1. tetragonal LaMnFeP₂ in I4̄m2, #119: r²SCAN shear elastic modulus 47.6 GPa, Young modulus 119 GPa, Poisson's ratio 0.25, mass per unit volume 5.93 g/cm3, B 77.6 GPa, universal anisotropy index A^U 0.81